First-principles data

Crystal & Symmetry & Case & Method & DOS near E$_{F}$ (about ±0.2 eV) [states/eV per atom] \\
\hline
PtZn7 & Fm-3m & +1% biaxial strain in the (110) plane & r2SCAN & 0.222 \\